Simulation summary

reaction MoCp(CO)2(NO)* → MoCp(CO)(NO)* + CO* on Mo(110) precovered with 9.1 NH per nm², 1.75 nm² cell
functional: RPBE//rev-vdW-DF2
remark: the layer has a lower arrangement that the search missed; the barrier may be too high, as the path starts above the reactants' lowest state
forward activation barrier from the adsorbed reactant: 1.23 eV
transition-state energy relative to the gas-phase reactant: -0.94 eV
coverage-induced shift of the transition-state energy from its clean-surface value, both relative to the gas phase: 1.98 eV

CF3CO* → CF2CO* + F* on Rh(100)
functional: r2SCAN+rVV10//rev-vdW-DF2
remark: the same calculation in rev-vdW-DF2 missed its lab check
forward activation barrier from the adsorbed reactant: 1.15 eV

reaction Ru(C6H6)(tmm)* → Ru(tmm)* + C6H6* on Ru(0001) precovered with 10.1 H per nm², 1.59 nm² cell, tmm: trimethylenemethane
functional: rev-vdW-DF2
remark: this method missed its lab check on clean surfaces' barriers; the search may have missed a lower arrangement of the layer; DFT didn't follow the whole path
forward activation barrier from the adsorbed reactant: 1.05 eV

the reaction Al(CH3)2(Cp)* → Al(CH3)(Cp)* + CH3* on Al-terminated NiAl(100)
functional: r2SCAN+rVV10//rev-vdW-DF2
remark: the same calculation in rev-vdW-DF2 missed its lab check; an adsorbate's ring lies on the surface, and has nearly left its metal
forward activation barrier from the adsorbed reactant: 0.51 eV

scission of surface-bound CCCH(O)O into surface-bound HCOO and C2 on Ir(100)
functional: optB88-vdW//rev-vdW-DF2
remark: the same calculation in rev-vdW-DF2 missed its lab check
forward activation barrier from the adsorbed reactant: 0.32 eV

CF2CCHC(CF2)O* → CFCCHC(CF2)O* + F* step on a θ-CuAl2(101) slab with mixed Al/Cu termination
functional: RPBE//rev-vdW-DF2
forward activation barrier from the adsorbed reactant: 0.66 eV